Within WC, orthorhombic Cu<sub>4</sub>RbCsAs<sub>2</sub> in #25 is found to have a heat of formation of -0.11 eV per atom.